Compound  Space group  Case  Functional  Remark  Result
bare monoclinic HfO2(-111)  -  C atom (in C5HF6O2; bonded to H and 2 C) of reacted hexafluoroacetylacetone (enol) (split into C5HF6O2 (on Hf) and H (on O)), coverage 0.76 per nm²  r2SCAN ΔSCF on r2SCAN+rVV10 geometries  not checked against measurements; other products may be lower  C 1s CLS (ref. C bonded to H and 2 C in Hhfac gas) -1.45 eV; initial-state part of the C 1s shift (relative to C bonded to H and 2 C in gaseous Hhfac) -0.13 eV; final-state (screening) part of the C 1s shift (relative to C bonded to H and 2 C in gaseous Hhfac) -1.32 eV
amorphous Ta2O5 with 4.7 OH per nm²  -  tricarbonyl(trimethylenemethane)ruthenium adsorbed on a full inhibitor layer of trimethoxy(propyl)silane (bound by Si(nPr)(OMe)3 + H* → SiC5H13O2* + CH4O; 1.6 per nm²), less one molecule per cell,, 1.27 nm² cell, gas at 10 Pa  transition-state theory on HSE06-D3(BJ)//r2SCAN+rVV10  not checked against measurements; one patch of a glass that a learned potential made; the slab has a lower form; with estimated vibrations  base-10 logarithm of the equilibrium fractional coverage of the intact adsorbate at 250 °C, without reactions -6.9
titanium trialuminide (Al3Ti)  I4/mmm  antisite disorder, D0₂₂ long-range order S = 0.89, where S = 1 is the ordered compound and S = 0 the random solid solution  PBEsol  -  shortest Ti–Ti distance 2.72 Å; minimum interatomic distance r_min for Ti-Al pairs 2.66 Å; shortest Al–Al distance 2.67 Å
first intermediate in the aqueous cleavage of the Si-O bond of SiF3-OSiH3 (a cluster model of SiO2) by water (helped by H2PO4⁻)  -  3 further explicit waters, etchant at 1 mol/L, associative path; at this point: adduct  B3LYP-D4/C-PCM  -  silicon–oxygen separation along the bond to the leaving group 1.643 Å
CH3CHC(O)CCHCHC(a) → CH3CC(O)CCHCHC(a) + H(a) on the Ir(111) facet  -  -  harmonic transition-state theory on r2SCAN+rVV10//rev-vdW-DF2  the same calculation in rev-vdW-DF2 missed its lab check on barriers  log10(kf/s⁻¹) at 200 °C 8.9; log10(kf/s⁻¹) at 300 °C 9.7; log10(kf/s⁻¹) at 400 °C 10.3; log10 of the site-normalized backward rate constant in s⁻¹ at unit coverages, 300 °C 7.2
aluminum phosphide (AlP)  F-43m  As on P's site at the intrinsic stacking fault on (111), charge state 0  r2SCAN (VASP)  not checked against measurements; no larger than its uncertainty  change in the fault energy per 1% of sites (of the P sites, estimated for a dilute random solution) 0.0 mJ/m²
Pd2Be intermetallic  I4/mmm  at the r2SCAN equilibrium geometry  r2SCAN + spin-orbit coupling + Boltzmann transport with a constant mean free path  the same calculation in r2SCAN missed its lab check; a component's sign depends on the scattering that is assumed  ordinary low-field Hall coefficient RH for B ∥ a at 295 K (negative for electrons) -0.808 ×10⁻¹⁰ m³/C; low-field ordinary Hall coefficient RH at 295 K for B ∥ c 0.731 ×10⁻¹⁰ m³/C; direction-averaged ordinary low-field Hall coefficient RH at 295 K (negative for electrons) -0.295 ×10⁻¹⁰ m³/C
gaseous GeMe3(NSi2H6)⁺  -  doublet, cation of: (disilylamino)trimethylgermane  ωB97X-D3(BJ)  -  largest angle subtended at Ge by C and N 106 degrees